Computed values

CsCl-type PdCa was studied in r2SCAN, where its density of states within about 0.2 eV of the Fermi level equals 0.346 states/eV per atom.
Within EAM (force field), Fe9Pt2Ni (P4/mmm) (remark: doubtful: it relaxed to a cell whose proportions differ from the given one's by over 8%) is found to have a lowest optical phonon at the zone centre (negative if imaginary) of 100.9 cm⁻¹.
VReS2Te2 (P-6m2) was studied in LDA, where its density of states within about 0.2 eV of the Fermi level equals 0.535 states/eV per atom.
orthorhombic CrCo2O5 (Cmcm, No. 63) was studied in r2SCAN, where its largest spin moment on one atom equals 2.440 μB.
monoclinic Ni2Hf2GeSi3 (Pm, No. 6) was studied in SevenNet-l3i5 (machine-learned potential) (remark: doubtful: it relaxed to a cell whose proportions differ from the given one's by over 8%), where its volume equals 15.7 Å³/atom.
trigonal SnCuAg2 (P3m1, No. 156) (5 GPa) was studied in r2SCAN (remark: doubtful), where its mean Fermi velocity equals 9.657 10⁵ m/s.
Within EAM (force field), monoclinic W7Ta (P2/m, No. 10) is found to have a lowest optical phonon at the zone centre (negative if imaginary) of 86.22 cm⁻¹.
Within RPBE, tetragonal ordered CdS0.5Se0.5 (P-4m2, No. 115) ((001) biaxial strain, ε = -3%) is found to have a calculated smallest direct gap of 0.754 eV.
hexagonal ZnCu6Ge (P-6m2, No. 187) (under biaxial strain of +1.6% in the (0001) plane, other dimensions fixed) was studied in PBEsol, where its mean distance to the nearest neighbour equals 2.581 Å, its shortest distance from Ge to its first shell of neighbours equals 2.595 Å and its longest distance from Ge to its first shell of neighbours equals 2.620 Å.
Within r2SCAN, LiF (Fm-3m) (+0.5% uniaxial strain along [001]) is found to have an energy relative to the unstrained cell of -0.110 meV/atom and a uniaxial stress, positive in tension of 0.602 GPa.
orthorhombic Co2Si (Pnma, No. 62) (ferromagnetic) was studied in PBE, where its magnetic moment equals 0.19 μB/atom.
trigonal MoSiC2 (P3m1, No. 156) was studied in PBEsol (remark: doubtful: it includes the strain energy of another functional's geometry), where its formation energy equals 0.18 eV/atom.